DFT results

With DFT-HSE06, we obtain for Hg4 Mg1 Se5 [I-4m2, No. 119] (in the MgHg4S5 lattice) a calculated band gap of 0.68 eV.